Calculated properties

Q: What does r²SCAN give for InGaNAs [I212121]?
A: The lowest zone-center optical phonon frequency (negative if imaginary) is 84.96 cm⁻¹.

Task: estimate the MACE-MPA-0 (machine-learned potential) result for Ba2BiNbO6 [Amm2].
Answer: lowest zone-center optical phonon frequency (negative if imaginary) 20.52 cm⁻¹

Task: estimate the MACE-MPA-0 (machine-learned potential) result for Mg3Sb2P4 [P-43m].
Answer: lowest zone-center optical phonon frequency (negative if imaginary) 91.19 cm⁻¹

Q: What does MACE-MPA-0 (machine-learned potential) give for ScLaAl2O6 [P-3m1]?
A: The lowest zone-center optical phonon frequency (negative if imaginary) is 106.0 cm⁻¹.

Q: What does GGA-PBE give for SrBaF4 [P4/mmm]?
A: The lowest zone-center optical phonon frequency (negative if imaginary) is 102.2 cm⁻¹, the ⟨ε_∞⟩ is 2.276, the polarization-averaged long-wavelength refractive index is 1.509 and the birefringence (n_e − n_o) is 0.003.

Task: estimate the GGA-PBE result for CdZnTe2 [P3m1] (at p = 1.5 GPa).
Answer: lowest zone-center optical phonon frequency (negative if imaginary) 49.59 cm⁻¹

Q: What does r²SCAN give for Cd3Hg2S3Se2 [R3m] (biaxially strained by -1.5% in the (0001) plane)?
A: The lowest zone-center optical phonon frequency (negative if imaginary) is 15.22 cm⁻¹.

Q: What does GGA-PBE give for Ge3Sn [P-3m1] (-0.8% biaxial strain in the (0001) plane)?
A: The lowest zone-center optical phonon frequency (negative if imaginary) is 36.78 cm⁻¹.

Task: estimate the PET-OMat-S (machine-learned potential) result for Ru4GeSi3 [Pm].
Answer: lowest zone-center optical phonon frequency (negative if imaginary) 118.6 cm⁻¹

Task: estimate the rev-vdW-DF2 result for PtTe2 [P-3m1].
Answer: lowest zone-center optical phonon frequency (negative if imaginary) 100.1 cm⁻¹

Task: estimate the r2SCAN+rVV10 result for In2S3 [R-3m] (+0.75% biaxial strain in the (0001) plane).
Answer: lowest zone-center optical phonon frequency (negative if imaginary) -88.55 cm⁻¹

Task: estimate the vdW-DF-C09 result for orthorhombic calcium dichloride [Pnnm].
Answer: lowest zone-center optical phonon frequency (negative if imaginary) 57.86 cm⁻¹